Within r2SCAN+U, As2KMoO8 [C2/m] is found to have a volume of 15.3 Å³/atom.